Simulation summary

Within DFT (r2SCAN), ThB2C in R-3m is found to have a theoretical density of 8.89 g/cm³, an energy above the convex hull of competing phases of -6 meV per atom, an E_coh of 7.08 eV/atom and a Fermi-level density of states of 0.17 per eV per atom.

Within DFT (r2SCAN), Y10Hf13N24 in P-3m1 is found to have a magnetization M of 0.00 μB/atom.